| formula | symmetry | case | method | remark | result |
|---|---|---|---|---|---|
| AlTeBr | Pnnm | - | r²SCAN+rVV10 | - | G 11 GPa; Young's modulus 28 GPa |
| Co3SnGe2 | Pnma | - | r2SCAN meta-GGA | - | largest local moment 1.10 μ_B; saturation magnetization 0.00 T; unsigned degree of spin polarisation at EF 0.00 %; energetic preference for ferromagnetism over the lowest-lying alternative ordering -49 meV per magnetic atom |
| NaPb2LaSnSe5 | Cm | gap: HSE06, wavelength: 365, period: 100, width: 30, height: 150 | Meep, on r²SCAN with the gap of HSE06 | - | wire grid polarizer contrast ratio at 365 nm 48.9 dB; WGP transmittance at 365 nm 60 % |
| Fe4Ge | R-3m | - | r2SCAN meta-GGA | - | cell volume per atom 12.0 Å3/atom |
| Na3(CN2)(N3) | Pm-3m | (211)-oriented surface | r2SCAN meta-GGA | perhaps lowered by a distortion | surface energy σ 1.48 J/m^2 |
| GeSiB5 | C2 | (100) surface | r²SCAN+rVV10 | - | surface energy σ 2.48 J/m^2 |
| MgZn2P2 | Fdd2 | - | r²SCAN+rVV10 | - | D_calc 3.86 g/cm3; E_coh 2.82 eV atom⁻¹ |
| La8LuAgSi6O26 | P3 | - | HSE06 hybrid DFT | - | computed bandgap 5.66 eV |